First-principles data

1. W<sub>4</sub>Se<sub>3</sub>S<sub>3</sub>Te<sub>2</sub> (P1): r2SCAN+rVV10 (remark: doubtful: it includes the strain energy of another functional's geometry) ΔE<sub>mix</sub> vs. Cm W<sub>2</sub>S<sub>3</sub>Te and Cm W<sub>2</sub>Se<sub>3</sub>Te 11.22 meV/atom
2. W2SeS2Te (P1): LDA (remark: doubtful: it includes the strain energy of another functional's geometry) ΔE<sub>mix</sub> vs. Cm W<sub>2</sub>S<sub>3</sub>Te and Cm W<sub>2</sub>Se<sub>3</sub>Te 5.802 meV/atom